Computed values

Calculations on Ru(cyclo[CH2CHCHCHCHCH])(CO)3 adsorbed on Ru(0001) precovered with 7.5 CO per nm² (1.59 nm² cell) with RPBE//rev-vdW-DF2 (remark: the same calculation in rev-vdW-DF2 missed its lab check on clean surfaces; an adsorbed state may be short-lived; it binds differently on the clean surface) yield a shift in adsorption energy vs. the clean surface (positive if weaker) of 2.00 eV.